Within r2SCAN+rVV10 shifted to the HSE06 gap, TiSe3 (P21/m) is found to have a calculated excess of the optical onset over the energy gap of 0.63 eV, an energy at which direct absorption first reaches 10 per micrometre of 1.45 eV, a direct contribution to the absorption coefficient at 589 nm of 15 per μm and a theoretical maximum power conversion efficiency of a 0.5 μm thick solar cell from direct absorption of 10.1 %.
RhAsS (Pca21, #29) was studied in r2SCAN shifted to the HSE06 gap, where its calculated excess of the optical onset over the energy gap equals 0.45 eV, its energy at which direct absorption first reaches 10 per micrometre equals 2.50 eV, its direct contribution to the absorption coefficient at 589 nm equals 0.00 per μm and its theoretical maximum power conversion efficiency of a 0.5 μm thick solar cell from direct absorption equals 12.3 %.
ordered Rb0.5Li0.5PmSe2 (Cmcm, #63) was studied in r2SCAN+rVV10 shifted to the HSE06 gap (remark: 4f levels left out), where its calculated excess of the optical onset over the energy gap equals 0.45 eV, its energy at which direct absorption first reaches 10 per micrometre equals 3.14 eV, its direct contribution to the absorption coefficient at 589 nm equals 0.00 per μm and its theoretical maximum power conversion efficiency of a 0.5 μm thick solar cell from direct absorption equals 8.7 %.
Within r2SCAN shifted to the HSE06 gap, ordered Sr0.5Ca0.5CdO2 (Cmmm, #65) is found to have a calculated excess of the optical onset over the energy gap of 0.65 eV, an energy at which direct absorption first reaches 10 per micrometre of 3.50 eV, a direct contribution to the absorption coefficient at 589 nm of 0.25 per μm and a theoretical maximum power conversion efficiency of a 0.5 μm thick solar cell from direct absorption of 12.3 %.
Within r2SCAN+rVV10 shifted to the HSE06 gap, Tl3LaPr2Te6 (C2/m, #12) (remark: 4f levels left out) is found to have a calculated excess of the optical onset over the energy gap of 1.20 eV, an energy at which direct absorption first reaches 10 per micrometre of 2.84 eV, a direct contribution to the absorption coefficient at 589 nm of 0.023 per μm and a theoretical maximum power conversion efficiency of a 0.5 μm thick solar cell from direct absorption of 6.5 %.
BaMn3(PO4)3 (Imma, #74) was studied in r2SCAN+U shifted to the HSE06 gap, where its calculated excess of the optical onset over the energy gap equals 0.01 eV, its energy at which direct absorption first reaches 10 per micrometre equals 1.87 eV, its direct contribution to the absorption coefficient at 589 nm equals 15 per μm and its theoretical maximum power conversion efficiency of a 0.5 μm thick solar cell from direct absorption equals 32.2 %.
Within r2SCAN+rVV10 shifted to the HSE06 gap, Rb2UGeTe4 (P2/m) is found to have a calculated excess of the optical onset over the energy gap of 0.40 eV, an energy at which direct absorption first reaches 10 per micrometre of 2.29 eV, a direct contribution to the absorption coefficient at 589 nm of 5.1 per μm and a theoretical maximum power conversion efficiency of a 0.5 μm thick solar cell from direct absorption of 20.1 %.
Within r2SCAN+rVV10 shifted to the HSE06 gap, Na2CeMgSe4 (P2/m, #10) is found to have a calculated excess of the optical onset over the energy gap of 0.15 eV, an energy at which direct absorption first reaches 10 per micrometre of 2.41 eV, a direct contribution to the absorption coefficient at 589 nm of 4.9 per μm and a theoretical maximum power conversion efficiency of a 0.5 μm thick solar cell from direct absorption of 21.3 %.
Within r2SCAN+rVV10 shifted to the HSE06 gap, Na4Tb3YSe8 (R-3m, #166) (remark: 4f levels left out) is found to have a calculated excess of the optical onset over the energy gap of 0.91 eV, an energy at which direct absorption first reaches 10 per micrometre of 3.59 eV, a direct contribution to the absorption coefficient at 589 nm of 0.00 per μm and a theoretical maximum power conversion efficiency of a 0.5 μm thick solar cell from direct absorption of 1.0 %.
Within r2SCAN shifted to the HSE06 gap + SOC, FrBiSe2 (R-3m, #166) is found to have a calculated excess of the optical onset over the energy gap of 0.39 eV, an energy at which direct absorption first reaches 10 per micrometre of 1.80 eV, a direct contribution to the absorption coefficient at 589 nm of 18 per μm and a theoretical maximum power conversion efficiency of a 0.5 μm thick solar cell from direct absorption of 22.0 %.
Within r2SCAN shifted to the HSE06 gap, CeTaO4Br (C2/m) is found to have a calculated excess of the optical onset over the energy gap of 0.17 eV, an energy at which direct absorption first reaches 10 per micrometre of 2.10 eV, a direct contribution to the absorption coefficient at 589 nm of 10 per μm and a theoretical maximum power conversion efficiency of a 0.5 μm thick solar cell from direct absorption of 23.6 %.
BaGdCuSeS2 (Cmcm, #63) was studied in r2SCAN+rVV10 shifted to the HSE06 gap, where its calculated excess of the optical onset over the energy gap equals 0.61 eV, its energy at which direct absorption first reaches 10 per micrometre equals 3.39 eV, its direct contribution to the absorption coefficient at 589 nm equals 0.00 per μm and its theoretical maximum power conversion efficiency of a 0.5 μm thick solar cell from direct absorption equals 8.1 %.
Within r2SCAN+rVV10 shifted to the HSE06 gap, Sr2TeS (P4/mmm) is found to have a calculated excess of the optical onset over the energy gap of 0.28 eV, an energy at which direct absorption first reaches 10 per micrometre of 3.51 eV, a direct contribution to the absorption coefficient at 589 nm of 0.00 per μm and a theoretical maximum power conversion efficiency of a 0.5 μm thick solar cell from direct absorption of 5.2 %.
SrRhF6 (R-3, #148) was studied in r2SCAN shifted to the HSE06 gap, where its calculated excess of the optical onset over the energy gap equals 0.03 eV, its energy at which direct absorption first reaches 10 per micrometre equals 2.42 eV, its direct contribution to the absorption coefficient at 589 nm equals 0.00 per μm and its theoretical maximum power conversion efficiency of a 0.5 μm thick solar cell from direct absorption equals 7.3 %.
Within r2SCAN+rVV10 shifted to the HSE06 gap, Cs2USb2S6 (C2/m, #12) is found to have a calculated excess of the optical onset over the energy gap of 0.32 eV, an energy at which direct absorption first reaches 10 per micrometre of 2.15 eV, a direct contribution to the absorption coefficient at 589 nm of 4.7 per μm and a theoretical maximum power conversion efficiency of a 0.5 μm thick solar cell from direct absorption of 19.0 %.
Ba3MgSi2 (Ibam, #72) was studied in r2SCAN shifted to the HSE06 gap, where its calculated excess of the optical onset over the energy gap equals 0.20 eV, its energy at which direct absorption first reaches 10 per micrometre equals 1.17 eV, its direct contribution to the absorption coefficient at 589 nm equals 65 per μm and its theoretical maximum power conversion efficiency of a 0.5 μm thick solar cell from direct absorption equals 11.3 %.